Calculated properties

Calculations on Co diffusion along the coincidence interface of Cu(111) with N-terminated wurtzite AlN(000-1) (coincidence-site match of 13:9 surface cells, θ = 13.9°, AlN strain -2.2%, -2.2%) with DFT (r2SCAN) (remark: this method missed its lab check; an idealized interface; the cell's two interfaces act on each other across the thin layer) yield an E_m of the Co–vacancy complex on Cu sites, ∥ [-101] of 1.33 eV and an E_m of the Co–vacancy complex on Cu sites, ∥ [1-21] of 1.33 eV.